Simulation summary

Formula; Symmetry; Case; Theory; Remark; Electron effective mass [mₑ]; experiment
Zr3Pd4Sb2As2; I-42m; -; GGA-PBEsol; -; 0.27; -
In2TeS; R3m; -; r²SCAN+SOC; -; 0.17; -
Mg5ZnGe3O12; P1; -; GGA-PBEsol; -; 0.38; -
Bi2S2Se; Immm; -; r2SCAN meta-GGA; doubtful; 0.18; -
Sb2Se3; P21/c; nanosheet, 2L; TM; -; 0.37; -
Pd2GeO6; C2/m; sheet, 1 layer; HSEsol; -; 1.32; -
BaInGaO4; Imma; -; MS-B86bl; -; 0.30; -
Ca5MgTe5S; Cm; -; GGA-PBEsol; doubtful; 0.36; -
Ba2MgS2I2; I4/mmm; -; GGA-PBEsol; -; 0.48; -
RbNaPtC6N6; P312; -; r2SCAN meta-GGA; -; 3.05; -
Al3GaSe2S2Te2; P1; -; GGA-PBEsol; -; 0.35; -
Cs2KMoBr6; Fm-3m; -; r2SCAN meta-GGA; -; 0.75; -
Cs2LiSb; Cmcm; -; r2SCAN meta-GGA; -; 0.22; -
InSO3H; P-1; -; LMBJ; -; 0.91; -
CaAl2Se4; I422; -; mTASK; -; 0.45; -
α-ZrNCl; Pmmn; nanosheet, layer number N = 1; rVV10; -; 0.37; -
KTlCdSnTe4; I222; -; HISS; -; 0.32; -
SnSSe; C2/c; nanosheet, 3L; DFT-LDA; doubtful; 0.37; -
Ca2SnTe3; P-3m1; -; r2SCAN meta-GGA; doubtful; 0.26; -
Hf2TiN2O3; Amm2; -; r2SCAN meta-GGA; -; 1.12; -
BaCdOS; P63mc; -; GGA-PBEsol; -; 0.24; -
CdSbAsO5; P-1; -; LAK; -; 1.03; -
In2S3; Cm; nanosheet, layer number N = 1; r²SCAN+D3(BJ); doubtful; 0.43; -
hexagonal diamond (C); -; -; TPSS; -; 0.37; C (diamond, Fd-3m): electron mass 0.386 m_e (single crystal, conductivity, time-resolved cyclotron resonance)